Relaxed structures from a DFT study of these cases, among others:
- the reaction 1/2 O2(g) → O(surface) on initially bare Cu(110), after adsorbing 1.4 O per nm²
- the reaction O(g) → O(surface) on initially bare Cu(110), after adsorbing 1.4 O per nm²
- the reaction H2O(g) → O(surface) + H2(g) on initially bare Cu(110), after adsorbing 1.4 O per nm²
- the removal of one surface atom as Cu(g) on initially bare Cu(110), after adsorbing 1.4 O per nm²
- the removal of one surface atom as CuO(g) on initially bare Cu(110), after adsorbing 1.4 O per nm²
- the removal of one surface atom as Cu(g) on bare Cu(110)
- the reaction 1/2 O2(g) → O(surface) on initially bare Cu(110), after adsorbing 2.8 O per nm²
- the reaction O(g) → O(surface) on initially bare Cu(110), after adsorbing 2.8 O per nm²

They can include metastable forms and reference structures, such as a clean host or a free molecule. Learned potentials proposed many of the starting structures, and made any amorphous part.

The surface at one coverage (Cu64O), relaxed in r2SCAN+rVV10 with the first 24 atoms held:
65
Lattice="10.07 0 0 0 7.1206 0 0 0 28" pbc="T T F"
Cu 1.259 1.78 2
Cu 3.776 1.78 2
Cu 6.294 1.78 2
Cu 8.811 1.78 2
Cu 1.259 5.34 2
Cu 3.776 5.34 2
Cu 6.294 5.34 2
Cu 8.811 5.34 2
Cu 0 0 3.259
Cu 2.518 0 3.259
Cu 5.035 0 3.259
Cu 7.552 0 3.259
Cu 0 3.56 3.259
Cu 2.518 3.56 3.259
Cu 5.035 3.56 3.259
Cu 7.552 3.56 3.259
Cu 1.259 1.78 4.517
Cu 3.776 1.78 4.517
Cu 6.294 1.78 4.517
Cu 8.811 1.78 4.517
Cu 1.259 5.34 4.517
Cu 3.776 5.34 4.517
Cu 6.294 5.34 4.517
Cu 8.811 5.34 4.517
Cu 2.515 0.002 5.77
Cu 5.037 0.002 5.77
Cu 2.517 3.561 5.768
Cu 5.035 3.561 5.768
Cu 7.555 3.562 5.771
Cu 10.067 3.562 5.771
Cu 7.555 7.116 5.776
Cu 10.067 7.116 5.776
Cu 1.253 1.781 7.03
Cu 3.776 1.783 7.033
Cu 6.298 1.781 7.03
Cu 8.811 1.774 7.032
Cu 1.254 5.343 7.028
Cu 3.776 5.346 7.032
Cu 6.297 5.343 7.028
Cu 8.811 5.344 7.064
Cu 0.002 0.001 8.295
Cu 2.514 0.003 8.268
Cu 5.037 0.003 8.268
Cu 7.548 0.001 8.295
Cu 2.514 3.564 8.264
Cu 5.037 3.564 8.264
Cu 7.554 3.564 8.28
Cu 10.066 3.564 8.28
Cu 1.266 1.778 9.58
Cu 3.775 1.794 9.558
Cu 6.283 1.778 9.58
Cu 8.809 1.781 9.561
Cu 1.279 5.336 9.56
Cu 3.775 5.336 9.585
Cu 6.27 5.336 9.561
Cu 8.809 5.303 9.619
Cu 2.54 0.016 10.706
Cu 5.008 0.016 10.706
Cu 0.023 3.511 10.733
Cu 7.525 3.511 10.733
Cu 2.524 3.556 10.718
Cu 5.024 3.556 10.718
Cu 0.084 0.052 10.802
Cu 7.464 0.052 10.802
O 8.809 6.054 11.436

The surface at one coverage (Cu64O2), relaxed in r2SCAN+rVV10 with the first 24 atoms held:
66
Lattice="10.07 0 0 0 7.1206 0 0 0 28" pbc="T T F"
Cu 1.259 1.78 2
Cu 3.776 1.78 2
Cu 6.294 1.78 2
Cu 8.811 1.78 2
Cu 1.259 5.34 2
Cu 3.776 5.34 2
Cu 6.294 5.34 2
Cu 8.811 5.34 2
Cu 0 0 3.259
Cu 2.518 0 3.259
Cu 5.035 0 3.259
Cu 7.552 0 3.259
Cu 0 3.56 3.259
Cu 2.518 3.56 3.259
Cu 5.035 3.56 3.259
Cu 7.552 3.56 3.259
Cu 1.259 1.78 4.517
Cu 3.776 1.78 4.517
Cu 6.294 1.78 4.517
Cu 8.811 1.78 4.517
Cu 1.259 5.34 4.517
Cu 3.776 5.34 4.517
Cu 6.294 5.34 4.517
Cu 8.811 5.34 4.517
Cu -0.001 0 5.776
Cu 2.518 0 5.77
Cu 5.035 0 5.77
Cu 7.553 0 5.788
Cu -0.001 3.56 5.776
Cu 2.518 3.56 5.77
Cu 5.035 3.56 5.77
Cu 7.553 3.56 5.788
Cu 1.259 1.78 7.02
Cu 3.776 1.78 7.019
Cu 6.303 1.78 7.015
Cu 8.801 1.78 7.039
Cu 1.259 5.34 7.02
Cu 3.776 5.34 7.019
Cu 6.303 5.34 7.015
Cu 8.801 5.34 7.039
Cu 2.512 0 8.285
Cu 5.055 0 8.265
Cu 10.061 0 8.265
Cu 2.512 3.56 8.285
Cu 5.055 3.56 8.265
Cu 10.061 3.56 8.265
Cu 7.554 0 8.356
Cu 7.554 3.56 8.356
Cu 3.782 1.78 9.512
Cu 6.315 1.78 9.512
Cu 8.802 1.78 9.545
Cu 3.782 5.34 9.512
Cu 6.315 5.34 9.512
Cu 8.802 5.34 9.545
Cu 1.258 1.78 9.569
Cu 1.258 5.34 9.569
Cu -0.001 0 10.661
Cu 5.095 0 10.696
Cu -0.001 3.56 10.661
Cu 5.095 3.56 10.696
Cu 2.477 0 10.791
Cu 2.477 3.56 10.791
Cu 3.854 1.78 12.106
Cu 3.855 5.34 12.106
O 3.864 0 12.28
O 3.862 3.56 12.28

The surface at one coverage (Cu64O4), relaxed in r2SCAN+rVV10 with the first 24 atoms held:
68
Lattice="10.07 0 0 0 7.1206 0 0 0 28" pbc="T T F"
Cu 1.259 1.78 2
Cu 3.776 1.78 2
Cu 6.294 1.78 2
Cu 8.811 1.78 2
Cu 1.259 5.34 2
Cu 3.776 5.34 2
Cu 6.294 5.34 2
Cu 8.811 5.34 2
Cu 0 0 3.259
Cu 2.518 0 3.259
Cu 5.035 0 3.259
Cu 7.552 0 3.259
Cu 0 3.56 3.259
Cu 2.518 3.56 3.259
Cu 5.035 3.56 3.259
Cu 7.552 3.56 3.259
Cu 1.259 1.78 4.517
Cu 3.776 1.78 4.517
Cu 6.294 1.78 4.517
Cu 8.811 1.78 4.517
Cu 1.259 5.34 4.517
Cu 3.776 5.34 4.517
Cu 6.294 5.34 4.517
Cu 8.811 5.34 4.517
Cu 2.518 0 5.761
Cu 5.041 0 5.773
Cu 7.553 0 5.792
Cu 10.065 0 5.77
Cu 2.518 3.56 5.761
Cu 5.041 3.56 5.773
Cu 7.553 3.56 5.792
Cu 10.065 3.56 5.77
Cu 1.255 1.78 7.006
Cu 3.789 1.78 6.99
Cu 8.806 1.78 7.05
Cu 1.255 5.34 7.006
Cu 3.789 5.34 6.99
Cu 8.806 5.34 7.05
Cu 6.289 1.78 7.073
Cu 6.289 5.34 7.073
Cu 2.541 0 8.237
Cu 2.541 3.56 8.238
Cu 5.042 0 8.321
Cu 7.558 0 8.321
Cu 10.065 0 8.284
Cu 5.042 3.56 8.321
Cu 7.558 3.56 8.321
Cu 10.065 3.56 8.284
Cu 1.306 1.78 9.493
Cu 3.801 1.78 9.458
Cu 1.306 5.34 9.493
Cu 3.801 5.34 9.458
Cu 6.249 1.78 9.574
Cu 8.863 1.78 9.601
Cu 6.249 5.34 9.573
Cu 8.863 5.341 9.601
Cu 2.658 0 10.676
Cu 2.657 3.56 10.676
Cu 0.099 0 10.757
Cu 0.098 3.56 10.757
Cu 7.642 0 11.012
Cu 7.641 3.56 11.012
O 7.377 1.78 11.161
O 7.377 5.34 11.16
Cu 1.436 1.78 12.096
Cu 1.436 5.34 12.096
O 1.428 0 12.278
O 1.424 3.56 12.278

The surface at one coverage (Cu64O6), relaxed in r2SCAN+rVV10 with the first 24 atoms held:
70
Lattice="10.07 0 0 0 7.1206 0 0 0 28" pbc="T T F"
Cu 1.259 1.78 2
Cu 3.776 1.78 2
Cu 6.294 1.78 2
Cu 8.811 1.78 2
Cu 1.259 5.34 2
Cu 3.776 5.34 2
Cu 6.294 5.34 2
Cu 8.811 5.34 2
Cu 0 0 3.259
Cu 2.518 0 3.259
Cu 5.035 0 3.259
Cu 7.552 0 3.259
Cu 0 3.56 3.259
Cu 2.518 3.56 3.259
Cu 5.035 3.56 3.259
Cu 7.552 3.56 3.259
Cu 1.259 1.78 4.517
Cu 3.776 1.78 4.517
Cu 6.294 1.78 4.517
Cu 8.811 1.78 4.517
Cu 1.259 5.34 4.517
Cu 3.776 5.34 4.517
Cu 6.294 5.34 4.517
Cu 8.811 5.34 4.517
Cu 7.552 0 5.749
Cu 7.553 3.56 5.749
Cu 0.004 0 5.767
Cu 2.518 0 5.783
Cu 5.031 0 5.768
Cu 0.004 3.56 5.768
Cu 2.517 3.56 5.783
Cu 5.031 3.56 5.768
Cu 6.29 1.781 7.022
Cu 8.814 1.78 7.022
Cu 6.29 5.34 7.022
Cu 8.814 5.341 7.022
Cu 1.258 1.78 7.061
Cu 3.777 1.78 7.062
Cu 1.258 5.341 7.061
Cu 3.777 5.34 7.062
Cu 7.551 0 8.25
Cu 0.011 0 8.302
Cu 2.517 0 8.308
Cu 5.023 0 8.303
Cu 0.011 3.56 8.302
Cu 2.517 3.56 8.308
Cu 5.023 3.56 8.303
Cu 7.553 3.56 8.251
Cu 6.297 1.782 9.448
Cu 8.806 1.777 9.448
Cu 6.297 5.338 9.448
Cu 8.807 5.343 9.448
Cu 1.216 1.779 9.582
Cu 3.817 1.781 9.586
Cu 1.217 5.342 9.583
Cu 3.817 5.34 9.586
Cu 2.514 0 11.008
Cu 5.333 -0.001 11.002
Cu 9.726 0 11.049
Cu 2.513 3.56 11.008
Cu 5.376 3.56 11.047
Cu 9.77 3.56 10.996
O 2.515 1.78 11.129
O 2.516 5.34 11.129
O 5.725 1.775 11.493
O 9.372 1.785 11.487
O 5.726 5.345 11.493
O 9.374 5.335 11.488
Cu 7.548 1.78 11.596
Cu 7.55 5.339 11.596

The surface at one coverage (Cu64O8), relaxed in r2SCAN+rVV10 with the first 24 atoms held:
72
Lattice="10.07 0 0 0 7.1206 0 0 0 28" pbc="T T F"
Cu 1.259 1.78 2
Cu 3.776 1.78 2
Cu 6.294 1.78 2
Cu 8.811 1.78 2
Cu 1.259 5.34 2
Cu 3.776 5.34 2
Cu 6.294 5.34 2
Cu 8.811 5.34 2
Cu 0 0 3.259
Cu 2.518 0 3.259
Cu 5.035 0 3.259
Cu 7.552 0 3.259
Cu 0 3.56 3.259
Cu 2.518 3.56 3.259
Cu 5.035 3.56 3.259
Cu 7.552 3.56 3.259
Cu 1.259 1.78 4.517
Cu 3.776 1.78 4.517
Cu 6.294 1.78 4.517
Cu 8.811 1.78 4.517
Cu 1.259 5.34 4.517
Cu 3.776 5.34 4.517
Cu 6.294 5.34 4.517
Cu 8.811 5.34 4.517
Cu 5.033 0.001 5.762
Cu 10.068 0.001 5.762
Cu 0.001 3.562 5.762
Cu 2.516 3.559 5.762
Cu 5.037 3.562 5.762
Cu 7.551 3.559 5.762
Cu 2.519 7.119 5.762
Cu 7.554 7.119 5.762
Cu 1.265 1.784 7.051
Cu 3.783 1.776 7.051
Cu 6.3 1.784 7.051
Cu 8.818 1.776 7.051
Cu 1.252 5.337 7.051
Cu 3.769 5.344 7.051
Cu 6.287 5.337 7.051
Cu 8.805 5.344 7.051
Cu 0.01 0 8.28
Cu 2.507 -0.001 8.28
Cu 5.045 0 8.28
Cu 7.542 -0.001 8.28
Cu 2.528 3.56 8.28
Cu 5.024 3.561 8.28
Cu 7.563 3.56 8.28
Cu 10.059 3.561 8.28
Cu 1.197 1.788 9.522
Cu 3.714 1.772 9.522
Cu 6.232 1.788 9.522
Cu 8.749 1.772 9.522
Cu 1.32 5.333 9.522
Cu 3.837 5.348 9.522
Cu 6.355 5.333 9.522
Cu 8.872 5.348 9.522
Cu 0.078 0.493 11.392
Cu 5.113 0.493 11.392
O 3.231 1.25 11.36
O 8.266 1.25 11.36
O 0.714 2.311 11.36
O 5.749 2.311 11.36
Cu 2.596 3.069 11.391
Cu 7.631 3.069 11.391
Cu 4.956 4.053 11.392
Cu 9.991 4.053 11.392
O 1.803 4.811 11.36
O 6.838 4.811 11.36
O 4.32 5.872 11.36
O 9.355 5.872 11.36
Cu 2.438 6.63 11.391
Cu 7.473 6.629 11.391

The surface at one coverage (Cu64O8), relaxed in r2SCAN+rVV10 with the first 24 atoms held:
72
Lattice="10.07 0 0 0 7.1206 0 0 0 28" pbc="T T F"
Cu 1.259 1.78 2
Cu 3.776 1.78 2
Cu 6.294 1.78 2
Cu 8.811 1.78 2
Cu 1.259 5.34 2
Cu 3.776 5.34 2
Cu 6.294 5.34 2
Cu 8.811 5.34 2
Cu 0 0 3.259
Cu 2.518 0 3.259
Cu 5.035 0 3.259
Cu 7.552 0 3.259
Cu 0 3.56 3.259
Cu 2.518 3.56 3.259
Cu 5.035 3.56 3.259
Cu 7.552 3.56 3.259
Cu 1.259 1.78 4.517
Cu 3.776 1.78 4.517
Cu 6.294 1.78 4.517
Cu 8.811 1.78 4.517
Cu 1.259 5.34 4.517
Cu 3.776 5.34 4.517
Cu 6.294 5.34 4.517
Cu 8.811 5.34 4.517
Cu -0.001 0 5.771
Cu 2.509 0 5.765
Cu 5.04 0 5.767
Cu 7.556 -0.001 5.788
Cu -0.001 3.56 5.771
Cu 2.509 3.56 5.765
Cu 5.04 3.56 5.767
Cu 7.556 3.561 5.788
Cu 1.25 1.78 7.047
Cu 3.78 1.78 7.013
Cu 6.301 1.78 7.037
Cu 1.252 5.34 7.047
Cu 3.779 5.34 7.012
Cu 6.301 5.34 7.04
Cu 8.813 1.78 7.057
Cu 8.815 5.341 7.057
Cu 0.021 -0.001 8.313
Cu 2.503 0.003 8.266
Cu 0.021 3.561 8.313
Cu 2.504 3.558 8.266
Cu 5.004 3.563 8.254
Cu 7.589 3.566 8.307
Cu 5.004 7.118 8.254
Cu 7.588 7.115 8.308
Cu 3.788 1.78 9.472
Cu 8.859 1.78 9.525
Cu 3.77 5.34 9.468
Cu 8.86 5.34 9.531
Cu 1.275 1.78 9.587
Cu 1.265 5.34 9.587
O 6.243 0.006 9.786
O 6.245 3.553 9.785
Cu 6.307 1.78 9.903
Cu 6.26 5.34 9.915
Cu 2.588 0.002 10.989
Cu 2.588 3.559 10.989
Cu 9.925 3.565 11.044
Cu 9.924 7.116 11.046
O 2.734 1.78 11.111
O 2.705 5.34 11.099
O 9.593 1.78 11.428
O 9.639 5.34 11.492
Cu 7.861 5.34 11.923
Cu 7.861 1.78 12.029
O 6.044 5.34 12.182
Cu 6.042 3.561 12.516
Cu 6.043 7.118 12.515
O 6.162 1.779 12.679

The surface at one coverage (Cu64O8), relaxed in r2SCAN+rVV10 with the first 24 atoms held:
72
Lattice="10.07 0 0 0 7.1206 0 0 0 28" pbc="T T F"
Cu 1.259 1.78 2
Cu 3.776 1.78 2
Cu 6.294 1.78 2
Cu 8.811 1.78 2
Cu 1.259 5.34 2
Cu 3.776 5.34 2
Cu 6.294 5.34 2
Cu 8.811 5.34 2
Cu 0 0 3.259
Cu 2.518 0 3.259
Cu 5.035 0 3.259
Cu 7.552 0 3.259
Cu 0 3.56 3.259
Cu 2.518 3.56 3.259
Cu 5.035 3.56 3.259
Cu 7.552 3.56 3.259
Cu 1.259 1.78 4.517
Cu 3.776 1.78 4.517
Cu 6.294 1.78 4.517
Cu 8.811 1.78 4.517
Cu 1.259 5.34 4.517
Cu 3.776 5.34 4.517
Cu 6.294 5.34 4.517
Cu 8.811 5.34 4.517
Cu 2.517 0 5.755
Cu 5.034 0.005 5.761
Cu 7.552 0 5.773
Cu 2.518 3.56 5.773
Cu 5.036 3.565 5.761
Cu 7.552 3.56 5.755
Cu 10.069 3.555 5.761
Cu 0.001 7.115 5.761
Cu 3.784 1.796 7.036
Cu 8.819 1.764 7.036
Cu 1.25 5.324 7.037
Cu 6.285 5.356 7.037
Cu 1.264 1.768 7.068
Cu 6.299 1.792 7.068
Cu 8.806 5.328 7.067
Cu 3.771 5.353 7.067
Cu 2.517 0 8.242
Cu 7.552 3.56 8.242
Cu 5.056 0.053 8.28
Cu 0.021 3.507 8.28
Cu 2.517 3.562 8.317
Cu 5.013 3.612 8.28
Cu 7.552 7.119 8.317
Cu 10.049 7.068 8.28
Cu 3.728 1.807 9.476
Cu 8.763 1.753 9.476
Cu 1.306 5.316 9.479
Cu 6.341 5.365 9.479
Cu 1.219 1.65 9.584
Cu 6.254 1.911 9.584
Cu 8.85 5.209 9.58
Cu 3.815 5.472 9.58
Cu 2.509 3.562 11.209
Cu 7.544 7.119 11.209
O 8.217 1.73 11.331
O 3.182 1.831 11.331
O 1.834 5.291 11.34
O 6.869 5.391 11.34
Cu 2.509 0 11.417
O 0.718 0.698 11.388
O 5.753 2.862 11.388
Cu 7.544 3.561 11.417
O 9.335 4.258 11.384
O 4.3 6.423 11.384
Cu 5.107 1.044 11.514
Cu 0.072 2.517 11.513
Cu 4.946 4.605 11.515
Cu 9.981 6.076 11.515

The surface at one coverage (Cu64O12), relaxed in r2SCAN+rVV10 with the first 24 atoms held:
76
Lattice="10.07 0 0 0 7.1206 0 0 0 28" pbc="T T F"
Cu 1.259 1.78 2
Cu 3.776 1.78 2
Cu 6.294 1.78 2
Cu 8.811 1.78 2
Cu 1.259 5.34 2
Cu 3.776 5.34 2
Cu 6.294 5.34 2
Cu 8.811 5.34 2
Cu 0 0 3.259
Cu 2.518 0 3.259
Cu 5.035 0 3.259
Cu 7.552 0 3.259
Cu 0 3.56 3.259
Cu 2.518 3.56 3.259
Cu 5.035 3.56 3.259
Cu 7.552 3.56 3.259
Cu 1.259 1.78 4.517
Cu 3.776 1.78 4.517
Cu 6.294 1.78 4.517
Cu 8.811 1.78 4.517
Cu 1.259 5.34 4.517
Cu 3.776 5.34 4.517
Cu 6.294 5.34 4.517
Cu 8.811 5.34 4.517
Cu 2.52 0.021 5.79
Cu 5.032 0.009 5.785
Cu 2.523 3.536 5.778
Cu 5.03 3.549 5.784
Cu 7.555 3.582 5.79
Cu 10.067 3.569 5.785
Cu 7.558 7.096 5.778
Cu 10.065 7.109 5.784
Cu 6.255 1.761 6.988
Cu 8.802 1.786 6.953
Cu 1.22 5.322 6.988
Cu 3.767 5.346 6.953
Cu 1.292 1.776 7.064
Cu 6.326 5.336 7.064
Cu 3.777 1.744 7.172
Cu 8.812 5.304 7.172
Cu 7.463 0.071 8.28
Cu 0.043 0.177 8.289
Cu 10.032 3.434 8.276
Cu 7.502 3.477 8.299
Cu 2.428 3.631 8.28
Cu 5.078 3.737 8.289
Cu 2.467 7.037 8.299
Cu 4.997 6.995 8.276
O 3.871 2.533 9.116
O 8.906 6.093 9.116
O 7.303 1.747 9.341
O 2.268 5.307 9.341
Cu 1.322 1.773 9.636
Cu 6.356 5.333 9.636
Cu 8.78 2.442 10.219
Cu 3.746 6.003 10.219
Cu 6.069 0.846 10.409
Cu 1.034 4.406 10.409
Cu 4.709 2.998 10.686
Cu 9.745 6.558 10.686
O 9.83 3.477 11.417
O 4.795 7.037 11.418
O 1.881 2.042 11.533
O 6.916 5.602 11.533
Cu 3.319 0.961 11.552
Cu 8.354 4.521 11.551
Cu 0.13 1.683 12.198
Cu 2.695 3.552 12.185
Cu 5.165 5.243 12.199
Cu 7.73 7.112 12.184
O 5.456 3.368 12.301
O 0.421 6.928 12.301
Cu 7.023 2.514 12.437
Cu 1.988 6.075 12.437
O 8.449 1.502 12.863
O 3.414 5.062 12.864

The surface at one coverage (Cu64O16, net moment 4 μB), relaxed in r2SCAN+rVV10 with the first 24 atoms held:
80
Lattice="10.07 0 0 0 7.1206 0 0 0 28" pbc="T T F"
Cu 1.259 1.78 2
Cu 3.776 1.78 2
Cu 6.294 1.78 2
Cu 8.811 1.78 2
Cu 1.259 5.34 2
Cu 3.776 5.34 2
Cu 6.294 5.34 2
Cu 8.811 5.34 2
Cu 0 0 3.259
Cu 2.518 0 3.259
Cu 5.035 0 3.259
Cu 7.552 0 3.259
Cu 0 3.56 3.259
Cu 2.518 3.56 3.259
Cu 5.035 3.56 3.259
Cu 7.552 3.56 3.259
Cu 1.259 1.78 4.517
Cu 3.776 1.78 4.517
Cu 6.294 1.78 4.517
Cu 8.811 1.78 4.517
Cu 1.259 5.34 4.517
Cu 3.776 5.34 4.517
Cu 6.294 5.34 4.517
Cu 8.811 5.34 4.517
Cu 2.523 0.005 5.748
Cu 7.558 3.565 5.748
Cu 7.548 0.008 5.787
Cu 10.064 0.007 5.808
Cu 0.008 3.555 5.801
Cu 2.513 3.568 5.787
Cu 5.029 3.567 5.808
Cu 5.043 7.115 5.801
Cu 3.758 1.767 6.947
Cu 8.793 5.328 6.947
Cu 1.214 1.741 7.036
Cu 6.311 1.801 7.017
Cu 6.249 5.301 7.036
Cu 1.276 5.362 7.017
Cu 8.877 1.742 7.117
Cu 3.842 5.302 7.117
Cu 2.492 3.41 8.233
Cu 7.527 6.971 8.233
Cu 5.027 0.138 8.316
Cu 10.062 3.698 8.316
O 7.601 2.581 8.363
Cu 4.964 3.373 8.438
O 2.566 6.141 8.363
Cu 9.999 6.933 8.438
Cu 2.531 0.745 8.97
Cu 7.566 4.305 8.97
O 5.376 1.599 9.573
O 0.341 5.16 9.573
O 8.997 0.779 9.916
O 2.188 2.347 9.867
O 3.962 4.339 9.916
O 7.223 5.907 9.867
Cu 0.439 1.779 9.992
Cu 5.474 5.34 9.992
Cu 7.296 1.779 10.074
Cu 2.261 5.339 10.074
Cu 4.528 0.747 10.954
Cu 9.563 4.307 10.954
Cu 3.31 2.925 11.256
Cu 8.345 6.485 11.256
O 7.224 1.652 12.04
O 2.189 5.212 12.04
Cu 5.77 2.712 12.417
Cu 0.735 6.272 12.417
O 3.781 0.154 12.501
O 8.816 3.715 12.501
Cu 6.439 0.092 12.611
Cu 9.073 1.856 12.622
Cu 1.404 3.652 12.611
Cu 4.038 5.416 12.622
Cu 2.22 1.073 12.697
O 4.214 3.558 12.728
Cu 7.255 4.633 12.697
O 9.249 7.118 12.728
O 0.78 2.069 13.181
O 5.815 5.63 13.181
